Formula; Space group; Method; Zn quadrupolar coupling constant C_Q (absolute value) [MHz]; Highest-frequency Zn NQR line [MHz]; Principal component of the electric field gradient at the gallium site [×10²¹ V/m²]; Asymmetry parameter of the electric field gradient at Ga; Ga quadrupolar coupling constant C_Q (absolute value) [MHz]; Highest-frequency Ga NQR line [MHz]
Ca2ZnGa; P4/mmm; r2SCAN meta-GGA; 4.34; 1.30; 3.77; 0.00; 15.6; 7.79